[PBEsol] BaSr2TiMoO8 (R3m) (remark: doubtful: the cell and its end members may not have kept one structure): excess enthalpy over a mechanical mixture of R3m Ba₃TiMoO₈ and R3m Sr₃TiMoO₈ = 8.370 meV atom⁻¹
[PBE] Ba₂SrTiMoO₈ (R3m) (remark: doubtful: the cell and its end members may not have kept one structure): excess enthalpy over a mechanical mixture of R3m Ba₃TiMoO₈ and R3m Sr₃TiMoO₈ = 13.47 meV atom⁻¹